First-principles data

HLE16 gives AuSbO$_4$ (space group C2/c) an average high-frequency dielectric constant of 4.352 and a directionally averaged long-wavelength refractive index of 2.086.

r2SCAN gives GaAl$_6$BN$_8$ (space group F$\bar{4}$3m) (at 4.5 GPa) a unit-cell parameter a of 8.554 angstrom, a mass density of 3.762 g/cm3, a mean nearest-neighbor separation of 1.796 angstrom, a shortest Ga–neighbor distance in the first coordination shell of 1.891 angstrom, a d$_{max}$ from Ga to its first coordination shell of 1.891 angstrom and a (V − V$_0$)/V$_0$ of -1.944 %.

PBEsol predicts that Cd$_4$SnSiO$_8$ (space group I$\bar{4}$) has a min. optical phonon freq. at Γ (imag. as negative) of 44.74 cm-1.

PBEsol predicts that the Ir-Ni-Co-Al compound Ir$_2$NiCoAl$_4$ (space group Cmmm) has an average volume per atom of 12.5 A^3/atom.

AFQMC predicts that BaSr$_3$H$_6$Br$_2$ (space group Cm) has an atomization energy per atom of 3.104 eV atom⁻¹.

PET-OMAD-S (machine-learned potential) gives the Ir-Al compound IrAl$_5$ (space group Pmmm) a heat of formation of -0.28 eV atom⁻¹.

HSEsol gives the Nb-Ru-Ni-Cu compound NbRuNiCu (space group Pmmm) a calculated energy band gap of 0.00 eV.

HSEsol gives the Rb-Ba-Hg-Bi compound RbBaHgBi (space group F$\bar{4}$3m) a calculated energy band gap of 1.01 eV.

PBEsol gives Be$_3$CdSe$_2$Te$_2$ (space group R3m) a bulk modulus of 60 GPa.

PBEsol predicts that the Ta-Pd-In compound TaPd$_6$In (space group P4/mmm) has an intrinsic resistivity at 300 K of 12.8 μΩ cm.

SG4 predicts that the Mo-Ru-Al compound MoRu$_3$Al$_2$ (space group P4/mmm) has a calculated energy band gap of 0.00 eV.

HSE06 gives Ca$_3$Se$_2$Te (space group P$\bar{3}$m1) a calculated energy band gap of 2.36 eV.

HSE06 gives the V-Ru-Cd compound VRu$_2$Cd (space group Fm$\bar{3}$m) (at 10 GPa) a mean density of states in a window of roughly ±0.2 eV centred on E$_F$ of 0.696 states/eV per atom and an average band velocity magnitude at E$_F$ of 3.946 10⁵ m/s.

r2SCAN gives calcite CaCO3 (space group R-3c) (at 5 GPa) a unit-cell parameter a of 4.979 angstrom, a lattice parameter c of 16.31 angstrom, a mass density of 2.848 g/cm3, a mean nearest-neighbor separation of 1.492 angstrom, a shortest C–neighbor distance in the first coordination shell of 1.287 angstrom and a d$_{max}$ from C to its first coordination shell of 1.287 angstrom. In experiments on CaCO3 (calcite, R-3c) at ambient pressure, a = 4.99, c = 17.1 Å and the density is 2.7 g/cm³.

evGW0@PBEsol gives CsRbLi$_2$Te$_2$ (cesium rubidium lithium telluride) (space group P4mm) a calculated direct band gap of 3.691 eV.

HSE12s predicts that the Ba-Ca-Cu-In compound BaCaCu$_4$In$_2$ (space group Pmm2) has a mean density of states in a window of roughly ±0.4 eV centred on E$_F$ of 0.427 states/eV per atom and a mixing energy relative to CaCu$_2$In and BaCu$_2$In in the Pmma structure of 32.67 meV per atom.